Computed values

LDA predicts that Pt5Cu [Amm2] has a D(E) averaged from about 0.2 eV below to about 0.2 eV above E<sub>F</sub> of 1.567 states/eV per atom.